Simulation summary

[DFT-PBEsol] Ba3La3YO9 in R3: heat of formation = -3.17 eV/atom
[MACE-MPA-0 (machine-learned potential)] Nb5Mo in P4/mmm, no. 123: heat of formation = -0.04 eV/atom
[PET-OMat-S (machine-learned potential)] VMnIrRh in Pmmm, no. 47: heat of formation = -0.38 eV/atom
[PET-OMat-S (machine-learned potential)] Ta2CrSi2C5 in P3m1, no. 156: heat of formation = 0.11 eV/atom
[DFT-PBEsol] MnFe2Pb3 in Cmmm, no. 65: heat of formation = 0.33 eV/atom
[PBEsol+D3(BJ)] chalcopyrite AgGaS2 in I-42d (remark: doubtful: it includes the strain energy of another functional's geometry): heat of formation = -0.55 eV/atom [expt.: formation enthalpy = -302.8 kJ/mol, or -0.7846 eV/atom (298 K, EMF)]
[PET-OMat-S (machine-learned potential)] Fe3Pd4Si in I4/mmm (remark: not the ground state): heat of formation = -0.17 eV/atom
[hybrid DFT (HSE06)] Hf2MoGe2 in P4/mbm: heat of formation = -0.70 eV/atom